DFT results

TM run on Ge3 La2 Mg6 (P-62m, #189) finished: density of states within about 0.4 eV of the Fermi level = 0.231 states/eV per atom
r²SCAN run on BaMgZnGa2 (I-4m2) finished: volume = 23.7 Å³ per atom
r²SCAN run on Cu3 Ni1 Sc4 (P4/mmm, #123) finished: formation energy = -0.34 eV per atom
GGA-PBEsol run on C4 Mo3 Ta1 (Pm-3m, #221) finished: formation energy = -0.11 eV per atom